Calculated properties

[PET-OMat-S (machine-learned potential)] monoclinic MgNiO2 in C2/m, ε_biax = +1.5% in the (001) plane: energy relative to the unstrained cell = 4.283 meV/atom, mean in-plane stress, positive in tension = 4.705 GPa
[PBE+D3(BJ)] trigonal In3GaTe2Se2 in P3m1, uniaxial strain ε = -4.5% along [1-100]: lowest optical phonon at the zone centre (negative if imaginary) = 15.07 cm⁻¹
[rigid-ion Morse (force field)] monoclinic MgZnO2 in Cm, ε_biax = +2% in the (100) plane: volume = 11.9 Å³ per atom
[SevenNet-l3i5 (machine-learned potential)] hexagonal In2GaAlO6 in P-6m2: elastic constant C44 = 95.68 GPa, Poisson's ratio (Hill average) = 0.305, longitudinal speed of sound in a polycrystal = 6.725 km/s, transverse speed of sound in a polycrystal = 3.560 km/s, elastic Debye temperature = 522.9 K
[RPBE] tetragonal K2ClBr in P4/mmm, 1.5 GPa: calculated band gap = 5.09 eV
[DFT (PBE)] ZrGeSi in C2/c, -1.2% uniaxial strain along [001]: calculated band gap = 0.00 eV
[HSE06@PBE] anhydrite (calcium sulfate), ε_biax = +1% in the (100) plane: calculated band gap = 8.01 eV
[DFT (PBEsol)] Rb2K3Cl5 in C2/m, -1% biaxial strain in the (001) plane: longest distance from Rb to its first shell of neighbours = 3.351 Å, strain normal to the (001) plane = 1.037 %
[DFT (r2SCAN)] rhombohedral LaYScAlO6 in R3, ε_biax = +0.8% in the (10-10) plane: energy relative to the unstrained cell = 1.306 meV/atom, mean in-plane stress, positive in tension = 2.474 GPa
[DFT (PBEsol)] orthorhombic Fe5Ni in Cmmm, 7.5 GPa: net moment = 2.08 μB per atom
[DFT (PBE)] In3GaO6 in R3, +3% shear strain between [11-20] and [0001]: mean distance to the nearest neighbour = 2.071 Å, shortest distance from Ga to its first shell of neighbours = 1.989 Å, longest distance from Ga to its first shell of neighbours = 2.157 Å
[DFT (r2SCAN)] VSSe, sheet, -1% biaxial strain in its plane: net moment = 0.33 μB per atom